First-principles data

When Hg3B2O6 (space group R-3c) is calculated with DFT-r2SCAN, the average electron effective mass is 1.24 m_0.
When Y2AgNaS4 (space group Imma) is calculated with DFT-r2SCAN, the average electron effective mass is 0.66 m_0.
When Sc3Ga5O12 (space group Pc) is calculated with DFT-r2SCAN, the average electron effective mass is 0.41 m_0.
We ran r2SCAN+rVV10 on alpha-K2Te2 and found that its average electron effective mass is 0.25 m_0.
We ran r2SCAN+rVV10 on CsIO3 (space group Pmn21) and found that its average electron effective mass is 0.63 m_0.
When CdKSb (space group Pnma) is calculated with r2SCAN+rVV10, the average electron effective mass is 0.06 m_0.
When CrSeCl (space group Pmma) is calculated with r2SCAN+rVV10, the average electron effective mass is 0.31 m_0.
We ran HSE06 with spin-orbit coupling where it matters on NbBa2TlO6 (space group Fm-3m) (carriers: electrons) and found that its average electron effective mass is 0.34 m_0.
When FeRbSeS (space group Immm) is calculated with r2SCAN+rVV10, the average electron effective mass is 6.05 m_0.
We ran DFT-r2SCAN on SnHfBa2O6 (space group I4/mmm) and found that its average electron effective mass is 0.48 m_0.
When TlCaI3 (space group Cmcm) is calculated with DFT-r2SCAN, the average electron effective mass is 0.57 m_0.
We ran HSE06 with spin-orbit coupling where it matters on ZnBaGeSe4 (space group I222) (carriers: electrons) and found that its average electron effective mass is 0.41 m_0.